Formula	Symmetry	Case	Method	Remark	Result
Br₆CsMo	R-3m, no. 166	-	r2SCAN+U+rVV10	the magnetic order is undecided	largest atom-resolved magnetic moment 1.08 μB; magnetization 0.04 T; energy gain of the FM state over the most stable alternative spin configuration 3 meV per magnetic atom
Zr3WN6	Cmc21	-	r2SCAN+rVV10	-	rigidity modulus 84 GPa; E 219 GPa
Lu₅Pb₃	P6₃/mcm, no. 193	-	r2SCAN meta-GGA	-	bulk modulus B0 69 GPa
As₂MoV	Pmc2₁, no. 26	-	r2SCAN, for the best-conducting or the mean polarisation	above a zero of ε1 at 5.08 eV that is too damped to count	lowest plasmon energy (best-conducting or mean polarization) 21.34 eV
AsMg₂P₃Si₂	C2, no. 5	-	r2SCAN meta-GGA	-	lattice thermal conductivity along the a axis at 300 K from the Boltzmann transport equation with r2SCAN 19.11 W m⁻¹ K⁻¹; component of the lattice thermal conductivity tensor along b at 300 K (DFT-r2SCAN, BTE) 18.44 W m⁻¹ K⁻¹; κL along c at 300 K (r2SCAN-BTE) 21.05 W m⁻¹ K⁻¹; cutoff MFP giving half of the total lattice thermal conductivity at 300 K by the BTE with the r2SCAN meta-GGA 187.5 nm; isotropic average of the lattice thermal conductivity tensor at 300 K without isotopic disorder (phonon Boltzmann equation, r2SCAN meta-GGA) 20.24 W m⁻¹ K⁻¹; 4-phonon to total scattering rate ratio for heat-carrying modes (phonon BTE, r2SCAN, 300 K) 6.4 %
BaTi6O13	P-1	gap: HSE06, wavelength: 589, thickness: 500	r2SCAN meta-GGA	-	calculated Kane energy at the minimum direct band gap 0.00 eV
AlCuGeS₄	I-4, no. 82	-	HSE06 hybrid DFT	-	formation energy per atom -0.7 eV atom⁻¹
BiErO₆Sr₂	P2₁/c, no. 14	-	r2SCAN meta-GGA	-	lattice thermal conductivity along the a axis at 300 K from the Boltzmann transport equation with r2SCAN 3.92 W m⁻¹ K⁻¹; component of the lattice thermal conductivity tensor along b at 300 K (DFT-r2SCAN, BTE) 3.64 W m⁻¹ K⁻¹; κL along c at 300 K (r2SCAN-BTE) 3.95 W m⁻¹ K⁻¹; cutoff MFP giving half of the total lattice thermal conductivity at 300 K by the BTE with the r2SCAN meta-GGA 41.9 nm; isotropic average of the lattice thermal conductivity tensor at 300 K without isotopic disorder (phonon Boltzmann equation, r2SCAN meta-GGA) 3.88 W m⁻¹ K⁻¹; 4-phonon to total scattering rate ratio for heat-carrying modes (phonon BTE, r2SCAN, 300 K) 9.0 %
Ca₂P₂Se₆	P2₁/c, no. 14	-	AMSET without the carriers' screening of phonons (r2SCAN's bands fitted to HSE06's, with spin-orbit coupling)	-	ratio of POP to total scattering rate for electrons in the pristine crystal at T = 600 K 98 %; AMSET peak σS² along the most favourable axis divided by σS² along the least favourable axis at equal n-type doping and 600 K 2.4; n-type PF_max at 600 K (AMSET, best axis) 7.3 μW/(cm K²); electrical conductivity at an electron concentration of 10¹⁹ cm⁻³ and 600 K (AMSET) 3 S/cm; μe (n = 10¹⁹ cm⁻³, 600 K, AMSET) 2 cm2/V·s
BLaO₅Si stillwellite	P3₁, no. 144	-	r2SCAN meta-GGA	-	density 4.64 g cm⁻³; ΔE vs. competing phases -26 meV per atom; atomisation energy per atom 6.87 eV atom⁻¹
C₂Y₃	P-3m1, no. 164	-	r2SCAN+rVV10	-	volume per atom 21 Å3/atom
AlCuTe₄Zn₂	I-4, no. 82	-	HSE06 hybrid DFT	-	calculated Eg 2.1 eV